Calculated properties

| compound | system | method | remark | peak cross-section of the O K-edge absorption (1st of 2 peaks) [Mb] | peak cross-section of the O K-edge absorption (2nd of 2 peaks) [Mb] |
|---|---|---|---|---|---|
| InGaZnO₄ (amorphous, low density, 5.53 g/cm³) | O atom (neighbours Ga at 1.86 Å (which has 4 O), In at 2.10 Å (4 O), In at 2.14 Å (5 O)), quenched structure 6, no defects, broadening of 1 eV, energy axis shifted so the ZnO peak matches experiment | LAK with a full core hole on r2SCAN geometries | not checked against measurements; a learned potential made the glass | 1.24 | 0.67 |